Computed values

At the optB88-vdW level, GeBi3SbSe7 [P3m1] shows an atomic volume of 28.1 Å^3/atom. At the MACE-MPA-0 (machine-learned potential) level, VWO5 [Pmn21] shows an atomic volume of 13.5 Å^3/atom. According to DFT-r2SCAN, ordered Ta1.5Nb1.5Si2 [Amm2, no. 38] (+1.6% biaxial strain in the (001) plane, other dimensions held) has a calculated bandgap energy of 0.00 eV. At the DFT-PBEsol level, TiLi2Al [Fm-3m] shows a formation enthalpy of 0.08 eV/atom. According to PET-OMat-S (machine-learned potential), Al5Ga2N7 [R3m] has an arithmetic mean of the Voigt and Reuss shear moduli of 118.4 GPa, a Young's modulus (Voigt–Reuss–Hill average) of 292.6 GPa, a stiffness matrix element C11 of 374.5 GPa, a stiffness matrix element C12 of 104.8 GPa, a stiffness matrix element C13 of 72.77 GPa and a stiffness matrix element C33 of 408.1 GPa. At the SevenNet-0 (machine-learned potential) level, GaN4Y3 [R-3m, no. 166] shows an arithmetic mean of the Voigt and Reuss shear moduli of 43.96 GPa, a Young's modulus (Voigt–Reuss–Hill average) of 120.6 GPa, a stiffness matrix element C11 of 228.7 GPa, a stiffness matrix element C12 of 141.1 GPa, a stiffness matrix element C13 of 102.4 GPa and a stiffness matrix element C33 of 258.2 GPa. According to SevenNet-l3i5 (machine-learned potential), Ge2Ta [I4/mmm, no. 139] (on the lattice of WGe2) has a min. optical phonon freq. at Γ (imag. as negative) of 135.2 cm⁻¹. At the MACE-MPA-0 (machine-learned potential) level, Ge2HfO8Ta [C222, no. 21] shows an arithmetic mean of the Voigt and Reuss shear moduli of 54.40 GPa, a Young's modulus (Voigt–Reuss–Hill average) of 144.1 GPa, a Poisson's ratio (Voigt–Reuss–Hill average) of 0.325, an aggregate compressional wave velocity V_P of 5.505 km/s, a transverse elastic wave velocity in the polycrystal of 2.805 km/s and a θ_D^el of 401.5 K. According to DFT-PBEsol, ordered Cd0.5Hg0.5Te [P-4m2, no. 115] (remark: without LO-TO splitting) has a highest optical phonon frequency at Γ of 147 cm⁻¹. At the PET-MAD-S 1.6+D3(BJ) (machine-learned potential) level, ordered CaW0.5Mo0.5O4 [C2, no. 5] (-1.2% uniaxial strain along [010]) shows an atomic volume of 13.4 Å^3/atom. According to DFT (LDA), MnP-type AsFe [Pnma, no. 62] (remark: doubtful: the average over energy may be far from the value at the Fermi level itself, and can even change the other way) has an average DOS within approximately ±0.4 eV of the Fermi level of 0.783 states/eV per atom. At the MACE-MPA-0 (machine-learned potential) level, Pb3Si3N8 [P-6] (remark: without LO-TO splitting) shows a highest optical phonon frequency at Γ of 791 cm⁻¹. At the DFT-PBEsol level, Al2Ge2Ni7 [P-6m2, no. 187] (-1.5% biaxial strain in the (0001) plane) shows an atomic volume of 11.7 Å^3/atom. According to PW91, ordered Sn0.75Ge0.25Te [R3m, no. 160] (-3.6% uniaxial strain along [11-20]) (remark: doubtful: the gap is so narrow that the bands may be crossed or inverted) has a calculated E_g^dir of 0.131 eV. According to DFT-r2SCAN, ordered Cd0.25Zn0.75Se0.25Te0.75 [P3m1, no. 156] (at 3 GPa) has an atomic volume of 27.1 Å^3/atom. According to PBEsol+D3(BJ), AlGa2In3N6 [Cm, no. 8] has a calculated bandgap energy of 0.61 eV. At the DFT-PBEsol level, C2TaTi [C2/m, no. 12] (+2.25% uniaxial strain along [001], other dimensions held) shows a calculated bandgap energy of 0.00 eV. According to revPBE, PtNi4Si10 [R-3m] has an average DOS within approximately ±0.4 eV of the Fermi level of 0.299 states/eV per atom. According to PBE+D3, Ba2Ag2PAs [P-6m2] has a bulk modulus K of 47 GPa. According to DFT-PBE, Al2Cd3O8Si [Cm, no. 8] has a formation enthalpy of -1.90 eV/atom. At the SevenNet-0 (machine-learned potential) level, CdMg4O6Zn [P-3m1, no. 164] (remark: without LO-TO splitting) shows a highest optical phonon frequency at Γ of 584 cm⁻¹. At the PBE+rVV10L level, a sheet of ReMoS4 (+1.6% uniaxial strain in its plane, at right angles to a shortest lattice vector) shows a work function φ of 4.54 eV. According to DFT-PBEsol, cubic BaO3Ti has an electron effective mass of 0.58 m0. In the lab, BaO3Ti (P4mm) shows an electron mass of 6.5 m_e (n-type). According to GFN1-xTB (tight binding), zinc-blende InP [F-43m, no. 216] (-1% biaxial strain in the (001) plane) has an E_strain of 1.294 meV per atom and a ⟨σ_∥⟩ (tension positive) of -0.786 GPa.